DFT results

1. orthorhombic Sr3P4(110)/tetragonal zinc diphosphide (001) interface: r²SCAN+rVV10 ideal work of separation 0.765 J m⁻², shortest interfacial contact distance 2.33 Å, interface dipole potential -1.23 eV